compound; space group; case; functional; remark; result
FePt6Ni; P4/mmm; +2% biaxial strain in the (001) plane, other dimensions held; WC; doubtful; spin polarisation near the Fermi level -24.37 %
AgTlVF6; F-43m; (111) plane strained biaxially by -4.5%, remaining dimensions unchanged; r²SCAN; -; "spin polarisation near the Fermi level 100 %; largest spin moment on one atom 1.026 μB; mean in-plane stress, positive in tension -5.911 GPa"
NiTi; P31m; -; r²SCAN; -; "spin polarisation near the Fermi level 21.91 %; largest spin moment on one atom 0.364 μB"
MnSiN2 (manganese silicon nitride); P6_3/mmc; in the unit cell of MnCN2; HISS; doubtful; spin polarisation near the Fermi level 68.42 %
Fe7Ru; Fm-3m; -; r²SCAN+rVV10; -; "spin polarisation near the Fermi level -53.14 %; largest spin moment on one atom 2.978 μB"
Mn6NiBi2; P-62m; (10-10) in-plane biaxial strain of -3%; r²SCAN; doubtful; spin polarisation near the Fermi level 15.68 %
Ti2WPt3; P3m1; P = 6 GPa; r²SCAN; -; "spin polarisation near the Fermi level 17.11 %; largest spin moment on one atom 0.653 μB"
SrEuHg4Sn4; P4mm; -; GGA-PBEsol; -; "spin polarisation near the Fermi level 27.70 %; largest spin moment on one atom 6.652 μB"